We ran r²SCAN ΔSCF on an In atom (with a share of the trapped electrons; neighbours O at 2.16, 2.19, 2.24, 2.28 and 2.36 Å; nearest metal In at 3.07 Å; 1.8 Å from the defect) at an O vacancy (charge 0; the missing O was bonded to 4 In; nearest metals In at 1.6 Å, In at 1.8 Å, In at 2.4 Å, In at 2.5 Å and In at 3.7 Å) in In$_{2}$O$_{3}$ in the amorphous phase (remark: not checked against measurements; a learned potential made the glass) and found that its In 3d XPS binding energy shift vs. the mean over In atoms in the defect-free film is -0.27 eV.
We ran r²SCAN+rVV10 on a surface Hf atom (bonded to 6 O, and to N of the adsorbate; 3.2 Å below the adsorbate-free surface's top heavy atom) beside intact adsorbed SiMe2(NMe2)2 on a-HfO$_{2}$ (6.7 OH/nm²) (adsorbed at an areal density of 0.84/nm²) (remark: one small patch, and a learned potential made the glass) and found that its distance from Hf to its nearest bonded O neighbour is 2.02 angstrom, its d$_{max}$(Hf–O) is 2.30 angstrom and its length of the Hf-N bond to the adsorbed species is 2.66 angstrom.
We ran r²SCAN+rVV10 on a surface O atom (bonded to Si; accepting an H bond from N, accepting an H bond from O; 0.2 Å below the adsorbate-free surface's top heavy atom) beside reacted NMe3 (turned into C3H10N (with H from the slab, with no bond to the surface)) on a-SiO$_{2}$ (4.1 OH/nm²) (adsorbed at an areal density of 0.69/nm²) (remark: one small patch, and a learned potential made the glass; the surface is metastable, as it has a lower form; other products may be lower) and found that its bond length d(O-Si) is 1.58 angstrom, its H-to-acceptor distance in the hydrogen bond received from oxygen is 1.43 angstrom and its H-to-acceptor distance in the hydrogen bond received from nitrogen is 1.54 angstrom.
When the reaction [CH2O3S]H* + RuO4 → [CH2O3S]ORuO2(OH)* at a full inhibitor layer of methanesulfonic acid (bound by MeSO3H → CH3SO3* + ½ H2; 5.7 per nm²) on clean Ru(0001) (A = 1.57 nm², P = 10 Pa) is calculated with transition-state theory on rev-vdW-DF2//r²SCAN+rVV10 (remark: not checked against measurements; each molecule is taken to wait as the bound ion; with estimated vibrations), the log10(k$_{rev}$/s⁻¹) at 250 °C is -1.7 and the log10 of the reaction probability per impingement at T = 250 °C is -4.3.
When one Xe atom in Si$_{22}$C$_{22}$O$_{33}$H$_{66}$ supercell representing low-k OSG (SiCOH) with one terminal methyl per Si (at the saddle point of the hop through one cell's limiting aperture, centered 0.87 Å from the closest atom of the undeformed glass, nearest contact Xe–H 2.90 Å) is calculated with r²SCAN+rVV10 (remark: the glass is a bond-switching model; a lower path may be missing), the Bader charge on Xe is 0.04 e, the maximum atomic displacement of the glass is 3.06 angstrom and the strain energy of the glass network is 0.57 eV.
When the gas-phase reaction HfF(OH)3 → Hf(OH)3 + F is calculated with ωB97M(2)//PBE0-D3(BJ) (remark: not checked against measurements), the DH_298 (bond dissociation enthalpy) is 658.1 kJ/mol.
We ran RPBE//r²SCAN+rVV10 on the ligand transfer F* + SiHCl(CH3)2 → Cl* + SiHF(CH3)2, which hands Cl to the added Zr atom (originally bonded to 6 F) on β-ZrF$_{4}$(100) with one added ZrF$_{4}$ unit (1.54 nm² supercell) (remark: r2SCAN+rVV10 missed its lab check on barriers; a lower path may exist) and found that its E$_{a}$ from the adsorbed state is 0.76 eV, its E$_{TS}$ − E$_{separated}$ reactants is 0.83 eV, its reverse activation energy from the adsorbed products is 0.90 eV and its overall energy barrier, desorption included (largest energy rise from any state to any later state) is 0.83 eV.
When chlorine substituting for oxygen in amorphous InGaZnO$_{4}$ with a low density of 5.24 g/cm³ is calculated with HSE06 (relaxed in HSE06) (remark: a learned potential made the glass; not checked against measurements), the SD over sites of the energy of incorporation from ½Cl$_{2}$ into an existing oxygen vacancy (charge 0 before, +1 after, Fermi level at the conduction band edge) is 0.49 eV and the SD over sites of the energy of incorporation from ½Cl$_{2}$ into an existing oxygen vacancy (charge +2 before, +1 after, Fermi level at the conduction band edge) is 0.52 eV.
We ran HSE06-D3(BJ)//r²SCAN+rVV10 on the reaction N-H* + HfI4 → N-HfI3* + HI at a full inhibitor layer of butanal (bound by butanal → C4H8O*; 0.9 per nm²) on amorphous Si3N4 with 4.3 NH2 and 4.3 NH per nm² (1.16 nm² cell) (remark: not checked against measurements; its edge-sharing tetrahedra may be unusually reactive; one patch of a glass that a learned potential made; other bonds change too; the slab has a lower form) and found that its reaction energy from the separated reactants to the adsorbed products is -2.48 eV and its reaction energy to the fully separated products, referenced to the separated reactants is -1.35 eV.
When the point defect B$_{\mathrm{Si}}$ in zinc-blende GeSi (ordered model, q = -1) is calculated with DFT-PBEsol, the B–Ge distance to the 4 nearest Ge neighbors is 2.15 angstrom and the k$_{stretch}$(B–Ge) for the 4 nearest Ge atoms is 6.0 eV/Å².
When the point defect Y$_{\mathrm{Ga}}$ in alpha-gallium(III) nitride (minimum-energy configuration at every charge state) is calculated with DD-r²SCAN (remark: not checked against measurements), the algebraically smallest eigenvalue of P$_{ij}$, the elastic dipole tensor, in the 0 charge state (positive if the crystal expands) is 11.8 eV, the intermediate eigenvalue of the elastic dipole tensor in charge state 0 (positive for lattice expansion) is 16.2 eV and the largest principal value of the elastic dipole tensor in charge state 0 (positive for lattice expansion) is 16.2 eV.
We ran ωB97X-D3(BJ) on gaseous ZrI3 (name: zirconium triiodide) and found that its harmonic frequency 1 of 6 (lowest to highest) is 39 1/cm, its harmonic frequency 2 of 6 (lowest to highest) is 40 1/cm, its harmonic frequency 3 of 6 (lowest to highest) is 43 1/cm, its harmonic frequency 4 of 6 (lowest to highest) is 170 1/cm, its harmonic frequency 5 of 6 (lowest to highest) is 288 1/cm and its harmonic frequency 6 of 6 (lowest to highest) is 289 1/cm.
We ran ωB97M-V without VV10//ωB97X-D3(BJ) on gaseous In(OH) (name: hydroxoindium) (remark: not checked against measurements) and found that its isotropic static electronic polarizability is 7.32 Å³.
When a Zn atom (bonded to 4 O; 3.85 Å from the defect) at interstitial H (charge -1; as a hydroxyl; nearest metals In at 2.5 Å, In at 2.6 Å, In at 2.6 Å, In at 2.7 Å and Zn at 3.4 Å) in a-In–Ga–Zn–O with cation ratio In:Ga:Zn = 5:1:3 is calculated with DFT-r2SCAN (remark: not checked against measurements; a learned potential made the glass; it may ionize in a larger cell; metals trap two of the electrons, and in HSE06 such forms are almost never as stable as charge +1; includes a lasting rearrangement of the glass; without the cell's charged background, about 0.2 eV higher per unit of positive charge; with the core hole its sign may differ), the initial-state Zn 1s core-level binding energy shift relative to the Zn average in the defect-free film is 0.03 eV and the Zn 1s binding energy shift without final-state effects, relative to the same atom in the absence of the defect is 0.01 eV.
We ran r²SCAN on r²SCAN+rVV10 geometries on a C atom (in C6H15O3Si; bonded to H, O and C, and to Si of the surface) of reacted Si(OEt)4 (split into C6H15O3Si (on Si) and C2H5O (on Si)) on bare Si(100), with buckled dimers (p(2×2)) (coverage 0.85 per nm²) (remark: other products may be lower) and found that its Bader atomic charge q(C) in the electronic ground state is -0.13 e, its Bader charge of C with the core hole (hole charge included) is -0.80 e and its Bader electron gain ΔN of the adsorbate in response to core ionization (overestimates the transferred charge) is 0.29.
When hexagonal ZrMoP (zirconium molybdenum phosphide) (P$\bar{6}$2m) (relaxed using the r2SCAN functional) is calculated with r²SCAN + spin-orbit coupling, the ⟨v$_{F}$⟩ is 3.16 ×10⁵ m/s.
We ran DFT-r2SCAN on Si on Os's site paired with one Os vacancy in OsSi (Pm-3m) (remark: not checked against measurements; its lowest form is 2 × Os vacancy plus Si interstitial; uses lower magnetic states in which it wasn't relaxed) and found that its pairing energy (2 × Os vacancy and Si interstitial, > 0 is attractive) is 5.17 eV.
When O solute at the 52.2° asymmetric Σ75 (3 $\bar{4}$ 0)/(2 $\bar{1}$1 10) boundary in NiAl (CsCl structure) (lowest configuration found in the search, areal density 4.88 solute atoms/nm²) is calculated with DFT-PBEsol (remark: not checked against measurements; the solute changed the boundary's structure; a lower structure may exist), the average segregation energy per impurity atom with respect to its preferred site in bulk NiAl (negative = favourable) is -2.76 eV.
When gaseous SOF (name: fluorooxosulfur) is calculated with ωB97M-V//ωB97X-D3(BJ), the energy of the relaxed cation relative to the cation at the neutral geometry is -0.30 eV and the anion relaxation energy (E$_{relaxed}$ − E$_{neutral}$ geometry) is -0.31 eV.
When decomposition of surface-bound CH$_{3}$CH(CH$_{3}$)CH(CH$_{3}$)CH$_{3}$ to CH$_{3}$CH(CH$_{3}$)C(CH$_{3}$)CH$_{3}$* and H* on Ru/Si-terminated CsCl-type RuSi (110) is calculated with optB88-vdW//rev-vdW-DF2 (remark: the same calculation in rev-vdW-DF2 missed its lab check; the barrier may be too low, as DFT didn't follow the whole path), the barrier height from the adsorbed reactant to the transition state is 1.47 eV and the transition-state level on the energy profile, with the gas-phase reactant as zero is 0.78 eV.
When the reaction SiCl2* → SiCl* + Cl* on Si-terminated C54-TiSi2(111) precovered with 17.6 Si per nm² (1.36 nm² cell) is calculated with r²SCAN+rVV10//rev-vdW-DF2 (remark: the same calculation in rev-vdW-DF2 missed its lab check on clean surfaces' barriers; the surface itself rearranges; the layer rearranges into a lower form than its reference; an adsorbed state may be short-lived; the layer has a lower arrangement that the search missed; the search may have missed a lower arrangement of the layer), the E$_{a}$ of the reverse step, with the products adsorbed apart as the reference is 0.76 eV.
We ran PBE0-D3(BJ)//ωB97X-D3(BJ) on ion-pair production in the gas phase (e + TaCl$_{5}$ → TaCl$_{4}$⁺ + Cl⁻ + e) (remark: not checked against measurements) and found that its thermochemical reaction threshold ΔE(0 K) is 7.25 eV.
When ZnO (P63mc) with Ti on 2.78% of the Zn sites (1.2×10²¹ cm⁻³) (periodic array of neutral dopants, at the undoped r2SCAN lattice, no spin-orbit coupling) is calculated with HSE06 on r²SCAN geometries (remark: not checked against measurements), the E$_{F}$ − E$_{CBM}$ is 1.672 eV.
We ran rev-vdW-DF2 on a layer of adsorbed NO on Si-terminated HfSi(210) (lattice parameters b < c < a) (supercell area of 1.07 nm²) (remark: not checked against measurements; the surface itself rearranges) and found that its average E$_{ads}$ at 11.2 adsorbates/nm², negative for exothermic adsorption is -2.16 eV.
We ran B2GP-PLYP-D3(BJ)//ωB97X-D3(BJ) on gaseous SiF(OMe)2 (name: fluorodimethoxosilicon) (remark: not checked against measurements) and found that its first vertical ionization energy is 8.38 eV, its first adiabatic ionization energy is 6.81 eV, its E(neutral) − E(anion) with both at the neutral equilibrium geometry is 0.71 eV, its electron affinity (adiabatic) is 1.59 eV and its VDE (anion) is 2.48 eV.
We ran r²SCAN + dilute-defect thermodynamics with r²SCAN vibrations on the point defect v$_{\mathrm{Al}}$ in trigonal Ni$_{2}$Al$_{3}$ intermetallic (P$\bar{3}$m1) (mult. 1, site sym. -3m.) (remark: this method missed its lab check on diffusion in compounds) and found that its log10 of the equilibrium defect concentration per lattice site at 400 °C in the stoichiometric crystal is -22.0, its log₁₀ of the thermal-equilibrium defect concentration per lattice site at 400 °C for an 0.2 at.% Al excess is -22.7 and its log₁₀ of the thermal-equilibrium defect concentration per lattice site at 400 °C for an 0.2 at.% Ni excess is -20.8.
We ran optB88-vdW//rev-vdW-DF2 on the reaction MoO(C2H4)F3* → MoOF3* + C2H4* on Mo(110) (remark: this method puts whole depositions too far uphill) and found that its ΔE of reaction with adsorbates at infinite separation is -0.51 eV.
When an In atom (bonded to 5 O; 3.67 Å from the defect) at an O vacancy (charge +2; the missing O was bonded to 3 In and 1 Zn; nearest metals In at 2.0 Å, In at 2.2 Å, In at 2.6 Å, Zn at 2.8 Å and Zn at 2.9 Å) in amorphous ternary oxide containing indium and zinc in a mole ratio of 1 to 3 is calculated with LAK on r²SCAN geometries (remark: such values missed their lab check, which had only other elements; a learned potential made the glass; includes a lasting rearrangement of the glass), the ¹¹⁵In nuclear quadrupole coupling constant (C_Q) is 197 MHz.
When the point defect Na$_{\mathrm{B}}$ in c-boron nitride (1 × 10^20 defects per cm^3, each with charge +1 and 3 unpaired electrons, no phonon scattering by free carriers) is calculated with PBEsol (partly with r²SCAN force constants) + T-matrix and Boltzmann transport (remark: the same calculation in r2SCAN missed its lab check on dopants that give free carriers; the defect's scattering is probably a little low; leaves out scattering by the defect's spin or reorientation; from a small supercell, whose images affect the defect strongly), the lattice thermal conductivity at room temperature with defect scattering from force-constant changes only is 336 W/(m·K).
When BH2 adsorbed on Ir(111) precovered with 21.3 B per nm² (1.03 nm² cell) is calculated with optB88-vdW//rev-vdW-DF2 (remark: the same calculation in rev-vdW-DF2 missed its lab check on clean surfaces; the search may have missed a lower arrangement of the layer), the reaction energy of formation from gaseous BH$_{3}$ and gaseous H$_{2}$ is -2.03 eV and the change in E$_{ads}$ with respect to the pristine surface (positive = less strongly bound) is 0.00 eV.
When an O vacancy holding one H in amorphous In-Ga-Zn oxide (In:Ga:Zn = 1:3:2) (charge +1, with H bonded to Ga at 1.56 Å, Zn at 1.91 Å, and 2.53 Å from the nearest O) is calculated with DFT-r2SCAN (remark: a learned potential made the glass; this method's wavenumbers just missed their lab check), the highest H vibrational frequency in the harmonic approximation is 1939 1/cm and the Bader charge of H is -0.43 e.
When the reaction Co(NMe3)2* + 2 Cl* → Co vacancy + CoCl2(NMe3)2(g) at a top Co atom (originally bonded to 5 Cl) on CoCl$_{2}$(10$\bar{1}$4) facet (1.49 nm² supercell) is calculated with ωB97M-V//r²SCAN+rVV10 (remark: not checked against measurements), the etch product desorption energy is 1.94 eV.